Neutral antisite Sc on the Ti sublattice (Sc_Ti) in orthorhombic ScTiN (Pnma) (24-atom cell, chemical potentials of the pure elements) was studied in TM (remark: doubtful: it includes the strain energy of another functional's geometry), where its defect formation enthalpy ΔHf equals 0.1 eV. Neutral antisite Ag on the Au sublattice (Ag_Au) (site 2 of 3) in tetragonal Ba2Au4AgSi3 (P-4m2) (30-atom cell, chemical potentials of the pure elements) was studied in WC (remark: doubtful: it includes the strain energy of another functional's geometry), where its defect formation enthalpy ΔHf equals 0.5 eV. A neutral Pt vacancy (V_Pt) (next to 3 Co, 7 Ni and 2 Pt) in monoclinic Co2Pt3Ni4 (C2/m) (36-atom cell, chemical potentials of the pure elements) was studied in GGA-PBEsol, where its defect formation enthalpy ΔHf equals 2.1 eV. Within r2SCAN+rVV10, a neutral Ni vacancy (V_Ni) in cubic CaNi3O4 (Pm-3n) (32-atom cell, chemical potentials of the pure elements) is found to have a defect formation enthalpy ΔHf of 1.7 eV.